| Compound | Symmetry | Case | Functional | Remark | Result |
|---|---|---|---|---|---|
| W(110)/a-HfO<sub>2</sub>/W(110) | - | Hf atom (bonded to 5 O at 2.05 to 2.17 Å and 1 W at 3.32 Å; 2.7 Å into the amorphous HfO2 from the electrode's outer plane) in a stack | DFT (r2SCAN) | one small model of the interface; the stack has a lower, rebuilt form | ground-state Bader charge of Hf 2.38 e; occupancy gain of the atom carrying the core hole (states within about ±1 eV of E<sub>F</sub>) 0.53 |
| the aqueous cleavage of the Ga-O bond of Ga(OH)2(H2O)-OZn(OH)(H2O)2 (a cluster model of an oxide of In, Ga, Zn or Sn, such as IGZO or ITO) by OH⁻ | - | 3 further explicit waters, etchant at 1 mol/L, hydrolysis | ωB97M-V/SMD//B3LYP-D4 | this method missed its lab check; the metal has fewer neighbors than in many solids, so may react far more easily than its film; the metal may hold too few waters; ωB97M-V's barriers on metals are below measured ones; forms with a further bridge, which can be much lower, were left out | gas-phase ΔE<sub>el</sub> part of the activation Gibbs energy at 25 °C 44.8 kJ mol⁻¹; contribution of implicit solvation to the free energy of activation at 25 °C -7.7 kJ mol⁻¹; ZPE contribution to ΔG‡ at 25 °C -1.6 kJ mol⁻¹; thermal enthalpy contribution to ΔG‡ at 25 °C -1.4 kJ mol⁻¹; entropy term (-TΔS) of the free energy barrier at 25 °C 3.1 kJ mol⁻¹ |
| electron-induced heterolytic cleavage RhHCl<sub>2</sub> → RhHCl⁺ + Cl⁻ with isomerization of the cation in the gas phase | - | - | PBE0-D3(BJ)//ωB97X-D3(BJ) | not checked against measurements; a ground state's spin is unsure | thermochemical threshold at 0 K 7.54 eV |
| (10-10) 180° domain wall in wurtzite AlP | - | the zigzag inversion boundary IDB*, at -3% biaxial strain across the polar axis | r2SCAN+rVV10 | - | average bond length of Al in the domain interior 2.335 Å; d<sub>mean</sub>(Al) at the domain wall 2.324 Å; mean bond length l<sub>av</sub> of Al at the top of the barrier to domain-wall motion 2.306 Å |
| isolated slab with 5 metal-atom layers built from bulk P42/nmc HfO<sub>2</sub> in the (101) orientation | - | indexed on a 3.6 × 3.6 × 5.2 Å cell, with 1 × (3 O replaced by 2 N) on each face per 45 Å² cell | r2SCAN+rVV10 | not checked against measurements; it may have no barrier to the lower form; only metastable | interlayer separation Δz between cation planes 1 and 2 (plane 1 at the surface, two-face average) 2.857 Å; interlayer separation Δz between cation planes 2 and 3 (plane 1 at the surface, two-face average) 2.973 Å |
| H elimination from cyclo[CH(SiH<sub>2</sub>)CHCHCHCH]* to give cyclo[CH(SiH)CHCHCHCH]* + H* on the Si-terminated (011) face of PtSi (b < a < c) | - | - | RPBE//rev-vdW-DF2 | not checked against measurements | reaction energy with each species adsorbed separately -0.31 eV |
| an O vacancy near the interface of amorphous HfO2 on amorphous In3GaZn2O8 | - | 1.7 Å into the amorphous In3GaZn2O8 from interface 1, at a site bonded to 1 Ga + 2 In + 1 Zn | hybrid DFT (HSE06) | one site in one model; a metastable level; the glass itself may hold the carrier; a nearby site is lower; a lower state of another sort isn't counted; a lower structure may be missing; this method missed its lab check | thermodynamic transition level ε(+2/+1) relative to the valence band maximum of amorphous In<sub>3</sub>GaZn<sub>2</sub>O<sub>8</sub> 2.24 eV; trap depth below the conduction band of amorphous In<sub>3</sub>GaZn<sub>2</sub>O<sub>8</sub>, +2/+1 transition 0.02 eV; thermodynamic transition level ε(+2/+1) relative to the valence band maximum of amorphous HfO<sub>2</sub> 2.59 eV; trap depth below the conduction band of amorphous HfO<sub>2</sub>, +2/+1 transition 2.96 eV |
| +2 charged peroxide defect (self-trapped holes) in amorphous indium gallium zinc oxide (In:Ga:Zn = 2:3:1) | - | on atoms within a few Å of an O site at the top of the valence band, originally bonded to Zn at 1.92 Å, Zn at 1.94 Å, In at 2.02 Å | DD-PBE0 | a learned potential made the glass; not checked against measurements, and a related check on crystals missed; a single hole may be bound too weakly; one site in one model | effective correlation energy U_eff -0.37 eV |
| H<sub>2</sub>O adsorbed on the clean Cu(110) surface | - | coverage 0.93 per nm², intact | RPBE | the same calculation in r2SCAN+rVV10 missed its lab check | ΔE<sub>ads</sub> (negative means binding) -0.16 eV |
| reaction Ru(EtCp)(dmpd)* → Ru(CH3C(CH)CHC(CH2)CH3)(EtCp)* + H* on Ru(10-15) | - | dmpd: 2,4-dimethylpentadienyl | harmonic transition-state theory on RPBE//rev-vdW-DF2 | - | log10(k<sub>1</sub>/s⁻¹), forward step, T = 200 °C 10.1; log10(k<sub>1</sub>/s⁻¹), forward step, T = 300 °C 10.6; log10(k<sub>1</sub>/s⁻¹), forward step, T = 400 °C 11.0; log10 of the reverse reaction rate per site in s⁻¹ at unit coverages and 300 °C 0.1; common logarithm of the reaction probability per molecule striking the surface from the gas at 300 °C 0.0 |
| 4H-SiC | - | C<sub>i</sub>–C<sub>i</sub>, 4H polytype, charge +2, on the C site with 4 Si at 1.88 to 1.90 Å and the C site with 4 Si at 1.89 Å, atom: Si with 5 C at 1.79 to 1.98 Å and 2 Si at 2.63 Å, 1.8 Å from the defect | PBEsol ΔSCF on r2SCAN geometries | such values missed their lab check; the frozen core may make Si's shifts 10 to 20% too large; less sure, as charge may have moved towards the hole | Si 2p binding energy shift with respect to the corresponding site in the pristine bulk 1.21 eV; Si 2p core-level binding energy shift relative to the average over Si sites in the perfect crystal 1.23 eV |
| MoO<sub>2</sub>(NH)Br*-to-MoO<sub>2</sub>(HBr)N* conversion on Mo/N-terminated beta-Mo<sub>2</sub>N(001) | - | - | r2SCAN+rVV10//rev-vdW-DF2 | the same calculation in rev-vdW-DF2 missed its lab check; the program warned about an electronic state; a reactant or product has no intact minimum | forward activation barrier from the adsorbed reactant 2.59 eV |
| amorphous In-Ga-Zn-O (In:Ga:Zn = 4:2:3) | - | In atom (bonded to 5 O; 2.58 Å from the defect) at interstitial H (charge +1; as a hydroxyl; nearest metals In at 2.6 Å, In at 2.6 Å, In at 2.7 Å, Ga at 2.8 Å and In at 3.0 Å) | DFT (r2SCAN) | such values missed their lab check, which had only other elements; a learned potential made the glass | indium-115 quadrupolar coupling C_Q 233 MHz; quadrupole asymmetry parameter η 0.88 |
| diamond cubic Si | Fd-3m | As<sub>Si</sub>–N<sub>i</sub>, charge +1, spin 1/2, about C1 symmetry, nucleus: N with 3 Si at 1.74 to 1.79 Å, part of the defect, 1.74 Å from the atom with the most spin | PBEsol on HSE06 geometries | this charge is never the stable one | isotropic hyperfine parameter A<sub>iso</sub> of ¹⁴N 4.80 MHz; dipolar hyperfine coupling T of ¹⁴N (A∥ = A<sub>iso</sub> + 2T) 0.61 MHz; ¹⁴N nuclear quadrupole coupling constant -2.14 MHz; net unpaired spin inside the atomic Voronoi polyhedron 0.014 electrons |
| H<sub>2</sub>S on the clean bixbyite In<sub>2</sub>O<sub>3</sub>(111) surface | - | coverage 0.56 per nm², intact | r2SCAN+rVV10 | not checked against measurements; at best metastable, as a reacted form is lower in r2SCAN+rVV10 | ΔE<sub>ads</sub> (negative means binding) -0.71 eV |
| Cu adatom on Al-terminated θ-CuAl2(001) | - | ideal cut, lowest-energy termination | PBEsol + transition-state theory with r2SCAN vibrations | the same calculation in r2SCAN missed its lab check on pure metals' adatoms | log10 of the surface-defect hopping diffusivity in cm²/s at 300 °C -6.8; common logarithm of the surface mass-transport product δD (cm³/s) in stoichiometric material at 100 °C -26.4; common logarithm of the surface mass-transport product δD (cm³/s) in stoichiometric material at 300 °C -20.6; common logarithm of the surface mass-transport product δD (cm³/s) in stoichiometric material at 400 °C -19.0 |
| reduced-density amorphous InGaZnO<sub>4</sub> (ρ = 4.75 g cm⁻³) | - | Zn atom (bonded to 4 O at 1.91 to 2.03 Å), defect-free, quenched sample 7 | LAK on r2SCAN geometries | such values missed their lab check; a learned potential made the glass | C_Q (e²qQ/h) of ⁶⁷Zn 31.3 MHz |
| amorphous SiO<sub>2</sub> surface bearing 4.1 OH groups per nm² | - | bis(tert-butylimido)bis(dimethylamido)molybdenum adsorbed on a full inhibitor layer of trimethoxy(propyl)silane (bound by Si(nPr)(OMe)3 + H* → SiC5H13O2* + CH4O; 2.8 per nm²), 1.45 nm² cell, gas at 10 Pa | transition-state theory on rev-vdW-DF2//r2SCAN+rVV10 | not checked against measurements; one patch of a glass that a learned potential made; the slab has a lower form; with estimated vibrations | log10 of the equilibrium fractional coverage by the intact molecule at 250 °C, ignoring reactions -10.0 |
| gas-phase dissociative ionization e⁻ + MoO2Cl2(py) → MoO2Cl2⁺ + pyridine + 2 e⁻ | - | py: pyridine | ωB97M-V//ωB97X-D3(BJ) | not checked against measurements | thermochemical threshold at 0 K 12.44 eV |
| Si(nPr)Cl3 adsorbed on bare Cu2O(111) | - | coverage 0.81 per nm², intact | RPBE-D3//r2SCAN+rVV10 | not checked against measurements; at best metastable, as a reacted form is lower in r2SCAN+rVV10 | ΔE<sub>ads</sub> (negative means binding) -1.15 eV |
| surface step MoI<sub>4</sub>* + Si* ⟶ MoI<sub>3</sub>* + SiI* on Mo<sub>3</sub>Si(110) terminated by Si | - | - | optB88-vdW//rev-vdW-DF2 | this method puts whole depositions too far uphill | reaction energy with each species adsorbed separately -0.47 eV |
| SiClI_ad → SiCl_ad + I_ad on δ-Ni<sub>2</sub>Si (100) (Ni-terminated, axes b < a < c) | - | - | RPBE//rev-vdW-DF2 | an adsorbate has partly split; the saddle has no imaginary mode on a rigid slab | forward activation barrier from the adsorbed reactant 0.34 eV |
| gas-phase dissociative ionization e⁻ + GeMe2(OH)2 → GeMe(OH)2⁺ + CH3 + 2 e⁻ | - | - | r2SCAN-D4//ωB97X-D3(BJ) | not checked against measurements | thermochemical threshold at 0 K 10.15 eV |
| graphene with an adsorbed Sn_4 cluster | - | lowest form found, unreacted with the surface | DFT (PBEsol) | the same calculation in r2SCAN+rVV10 missed its lab check; the program warned about an electronic state | binding energy per atom relative to free atoms (positive = bound) 2.56 eV |
| gas-phase proton-transfer reaction Rh(CH<sub>2</sub>CHCH<sub>2</sub>)<sub>3</sub> + HI → Rh(CH<sub>2</sub>CHCH<sub>2</sub>)<sub>2</sub>I + CH<sub>3</sub>CHCH<sub>2</sub> | - | - | PBE0-D3(BJ)//ωB97X-D3(BJ) | the same calculation in ωB97M-V missed its lab check on transition metals' reaction enthalpies | 298 K reaction enthalpy -85.1 kJ mol⁻¹ |
| AlTi | P4/mmm | carbon trapped by the titanium vacancy, C next to 2 Al and 3 Ti, including the vacancy's formation, C taken from diamond, removed Ti referred to the pure element | PBEsol on rescaled r2SCAN geometries | not checked against measurements; run without spin, though r2SCAN would give the crystal moments; a site further from the vacancy may bind it more | E<sub>sol</sub> (no ZPE) 1.70 eV |
| conversion of surface-bound cyclo[CCH<sub>2</sub>CH<sub>2</sub>CHCHCH<sub>2</sub>CH<sub>2</sub>CH] to cyclo[CCH<sub>2</sub>CH<sub>2</sub>CHCCH<sub>2</sub>CH<sub>2</sub>CH] by O adatoms, with OH* as co-product, on Ir(111) | - | - | harmonic transition-state theory on optB88-vdW//rev-vdW-DF2 | the same calculation in rev-vdW-DF2 missed its lab check on barriers | 200 °C forward rate constant per site at unit coverages, log10(k/s⁻¹) 1.4; 300 °C forward rate constant per site at unit coverages, log10(k/s⁻¹) 3.5; 400 °C forward rate constant per site at unit coverages, log10(k/s⁻¹) 4.9; log10 of the reverse reaction rate per site in s⁻¹ at unit coverages and 300 °C 1.9 |
| bare W(110) surface | - | reaction HfCl4 → HfCl3* + Cl* at a full inhibitor layer of 1,3-dimethylimidazol-2-ylidene (bound by IMe → C5H7N2* + ½ H2; 3.4 per nm²), less one molecule per cell,, 1.48 nm² cell | rev-vdW-DF2//r2SCAN+rVV10 | not checked against measurements | saddle-point energy relative to the isolated reactants -2.09 eV; increase in TS energy caused by the inhibitor, relative to the uninhibited surface, each at its best site 0.53 eV; ΔE<sub>rxn</sub> (separated reactants → adsorbed products) -2.23 eV |
| gaseous NbBr3 | - | name: niobium tribromide | ωB97M-V//ωB97X-D3(BJ) | the singlet is spin-contaminated, so the true gap is probably about twice this | singlet–triplet splitting ΔE<sub>ST</sub> (singlet minus triplet, no ZPE) 0.20 eV |
| F⁺ fragment ion production via e⁻ + IrO<sub>2</sub>F → IrO<sub>2</sub> + F⁺ + 2e⁻ in the gas phase | - | - | B2GP-PLYP-D3(BJ)//ωB97X-D3(BJ) | not checked against measurements | thermochemical threshold at 0 K 21.50 eV |
| transition state for the gas-phase ligand-exchange reaction TiF<sub>4</sub> + SiH<sub>2</sub>I<sub>2</sub> → TiF<sub>3</sub>I + SiH<sub>2</sub>FI | - | singlet path | ωB97X-D3(BJ) | - | Si-F distance (forming bond) 1.79 Å; Mayer's bond order for the nascent silicon-fluorine bond 0.62 |
| AlIr | Pm-3m | substrate-free layer, 1.06 nm thick, parallel to the (110) plane, 5 atomic layers, with 7.9 F atoms/nm² adsorbed in an ordered layer on the top face, 300 K, current along [001] | RPBE on rescaled r2SCAN geometries | not checked against measurements | Sharvin conductance per unit width 9.27 G₀/nm; ballistic conductance per unit cross-sectional area 0.670 ×10¹⁵ S/m²; area-normalized ballistic conductance relative to bulk 1.94; σ/σ<sub>bulk</sub> (same constant τ) 1.75; ballistic conductance ratio G/G<sub>clean</sub> (same crystallographic direction) 0.863 |